[PBEsol] SnGe2SeTe2 (space group Cm), (010) face, 4.2 Å slab: E_vac − E_VBM = 4.6 eV
[r²SCAN+rVV10] LiO (lithium oxide) (space group Pnma), (001) face, 6.2 Å slab: E_vac − E_VBM = 4.1 eV
[vdW-DF3-opt1] HgZn2S2Se (space group R3m), (11-20) face, 5.9 Å slab: E_vac − E_VBM = 6.0 eV
[PBEsol] ZrTiO4 (zirconium titanium oxide) (space group I41md), (110) face, 4.7 Å slab: E_vac − E_VBM = 7.8 eV
[BEEF-vdW] beta-BaZrF6, (110) face, 12.6 Å slab: E_vac − E_VBM = 8.6 eV
[PBEsol] BeZnTe2 (beryllium zinc telluride) (space group Cm), (010) face, 4.1 Å slab: E_vac − E_VBM = 5.5 eV
[r2SCAN] Cd2Hg2STe3 (space group Cm), (010) face, 11.2 Å slab: E_vac − E_VBM = 5.4 eV
[r²SCAN+rVV10] HfSnPtS6 (hafnium tin platinum sulfide) (space group P312), 2D sheet, 1L nanosheet: E_vac − E_VBM = 6.9 eV